Calculations on AlBNP (P-6m2, No. 187) ((0001) plane strained biaxially by -2.4%, remaining dimensions unchanged) with PET-OMat-S+D3(BJ) (machine-learned potential) yield an energy relative to the unstrained cell of 33.40 meV/atom and a mean in-plane stress, positive in tension of -16.52 GPa. Calculations on Co6ZnGeC2 (P4/mmm) (+0.8% biaxial strain in the (001) plane) with LDA yield an energy relative to the unstrained cell of 2.080 meV/atom and a mean in-plane stress, positive in tension of 4.244 GPa. With PW91, we obtain for zincblende cadmium sulfide (F-43m, No. 216) (uniaxial [001] strain of +1.5%) an energy relative to the unstrained cell of 0.500 meV/atom and a uniaxial stress, positive in tension of 0.467 GPa. Calculations on ScInGa₂O₆ (Cm, No. 8) ((001) plane strained biaxially by +3%, remaining dimensions unchanged) with MACE-MPA-0 (machine-learned potential) yield an energy relative to the unstrained cell of 18.87 meV/atom and a mean in-plane stress, positive in tension of 7.755 GPa. Calculations on KSnO₃ (P4mm, No. 99) (sheared by +1.8% between the [100] and [001] axes) with PET-MAD-S 1.6 (machine-learned potential) yield an energy relative to the unstrained cell of 0.415 meV/atom and a shear stress of 0.460 GPa. Calculations on FeCoPtNi (Pmmm, No. 47) (sheared by +3.6% between the [001] and [010] axes) with EAM (force field) yield an energy relative to the unstrained cell of 4.135 meV/atom and a shear stress of 3.152 GPa. With PET-OMAD-S (machine-learned potential), we obtain for ordered Si₀.₅Ge₀.₅ (P3m1, No. 156) (+2% axial strain along [0001] at fixed cross-section) an energy relative to the unstrained cell of 3.936 meV/atom and a uniaxial stress, positive in tension of 2.893 GPa. With PBE, we obtain for half-Heusler TiNiSi (under biaxial strain of -3.6% in the (110) plane) an energy relative to the unstrained cell of 42.35 meV/atom and a mean in-plane stress, positive in tension of -13.64 GPa. Calculations on ordered Hg₀.₂₅Zn₀.₇₅Se₀.₅Te₀.₅ (Pmm2, No. 25) (+1.5% axial strain along [100] at fixed cross-section) with Stillinger-Weber (force field) yield an energy relative to the unstrained cell of 1.752 meV/atom and a uniaxial stress, positive in tension of 1.359 GPa. With MACE-MPA-0 (machine-learned potential), we obtain for CoZrN2Cl (F222) (+1.2% biaxial strain in the (001) plane) (remark: doubtful) an energy relative to the unstrained cell of 1.292 meV/atom and a mean in-plane stress, positive in tension of 1.080 GPa. With PET-OMat-S+D3(BJ) (machine-learned potential), we obtain for MgZn₂SeTe₂ (Imm2, No. 44) ((001) plane strained biaxially by -2.4%, remaining dimensions unchanged) an energy relative to the unstrained cell of 11.02 meV/atom and a mean in-plane stress, positive in tension of -2.804 GPa. Calculations on Co₂NiSi₆ (P-3m1, No. 164) (under biaxial strain of -1.5% in the (0001) plane) with PBEsol (remark: doubtful) yield an energy relative to the unstrained cell of 6.253 meV/atom. With GFN1-xTB (tight binding), we obtain for a 2D sheet of ordered TiS₁.₅Se₀.₅ (uniaxial ε = +2% along the shortest lattice translation) an energy relative to the unstrained cell of 1.875 meV/atom and a uniaxial stress, positive in tension of 0.925 N/m. Calculations on 2H-WSSe (under biaxial strain of +1% in the (0001) plane) with r2SCAN+D3(BJ) yield an energy relative to the unstrained cell of 3.128 meV/atom and a mean in-plane stress, positive in tension of 2.655 GPa. Calculations on IGZO (R3m, No. 160) (under biaxial strain of +1.6% in the (0001) plane) with PBE yield an energy relative to the unstrained cell of 4.568 meV/atom and a mean in-plane stress, positive in tension of 3.646 GPa. With MACE-MPA-0 (machine-learned potential), we obtain for Mg4SnGeSi2N8 (P1) (+1% uniaxial strain along [001]) an energy relative to the unstrained cell of 0.719 meV/atom and a uniaxial stress, positive in tension of 1.834 GPa. Calculations on ZrNbCN (R3m) (+1% biaxial strain in the (0001) plane) with PET-OMat-S (machine-learned potential) yield an energy relative to the unstrained cell of 3.712 meV/atom and a mean in-plane stress, positive in tension of 4.770 GPa. With PBE, we obtain for tungsten trioxide (Cmcm, No. 63) ((010) plane strained biaxially by +2.4%, remaining dimensions unchanged) an energy relative to the unstrained cell of 19.13 meV/atom and a mean in-plane stress, positive in tension of 8.748 GPa. Calculations on Al₇As₄Sb₃ (R3m, No. 160) ((0001) plane strained biaxially by -4.5%, remaining dimensions unchanged) with MACE-MPA-0+D3(BJ) (machine-learned potential) yield an energy relative to the unstrained cell of 59.39 meV/atom and a mean in-plane stress, positive in tension of -9.213 GPa. With PET-OMAD-S+D3(BJ) (machine-learned potential), we obtain for a 2D sheet of VReSe₂S₂ (+1% in-plane uniaxial strain perpendicular to the shortest lattice vector, other dimensions fixed) an energy relative to the unstrained cell of 1.088 meV/atom and a uniaxial stress, positive in tension of 1.161 N/m. With PET-OMat-S (machine-learned potential), we obtain for MnFeCo2Ni4 (Pmm2) (+1% biaxial strain in the (010) plane) an energy relative to the unstrained cell of 1.294 meV/atom and a mean in-plane stress, positive in tension of 1.802 GPa. With LDA, we obtain for ordered Ga₀.₄In₀.₂Al₀.₄N (R3m, No. 160) (under biaxial strain of +2% in the (0001) plane) an energy relative to the unstrained cell of 13.11 meV/atom and a mean in-plane stress, positive in tension of 11.04 GPa. With CHGNet 0.3.0 (machine-learned potential), we obtain for CoCu (P-6m2, No. 187) ((10-10) plane strained biaxially by +1.6%, remaining dimensions unchanged) an energy relative to the unstrained cell of 4.397 meV/atom and a mean in-plane stress, positive in tension of 4.178 GPa. Calculations on Sn₂Si₃CGe₄ (Imm2, No. 44) (under biaxial strain of +2% in the (001) plane) with PET-OMAD-S (machine-learned potential) yield an energy relative to the unstrained cell of 5.761 meV/atom and a mean in-plane stress, positive in tension of 2.126 GPa.